Crystal; Case; Method; Remark; Zn 1s binding energy shift in the initial-state approximation, relative to the Zn mean in the pristine film [eV]; Zn 1s BE shift (initial state only, same atom, defective minus pristine) [eV]
amorphous In-Zn mixed oxide with a molar In-to-Zn ratio of 1:2; "Zn atom (bonded to 4 O; 2.77 Å from the defect) at an O vacancy holding one H (charge -1; as H on metal; the missing O was bonded to 4 Zn; nearest metals Zn at 1.6 Å, Zn at 1.6 Å, Zn at 1.8 Å, Zn at 2.1 Å and Zn at 3.3 Å)"; DFT-r2SCAN; "not checked against measurements; a learned potential made the glass; it may ionize in a larger cell; metals trap two of the electrons, and in HSE06 such forms are almost never as stable as charge +1; without the cell's charged background, about 0.2 eV higher per unit of positive charge; with the core hole its sign may differ"; -0.22; -0.01
amorphous In-Zn mixed oxide with a molar In-to-Zn ratio of 1:5; "Zn atom (bonded to 4 O; 3.56 Å from the defect) at an O vacancy (charge 0; the missing O was bonded to 2 In and 2 Zn; nearest metals Zn at 1.7 Å, In at 1.9 Å, In at 2.3 Å, Zn at 2.3 Å and Zn at 2.9 Å)"; DFT-r2SCAN; "not checked against measurements; a learned potential made the glass; it may ionize in a larger cell; with the core hole its sign may differ"; -0.12; -0.05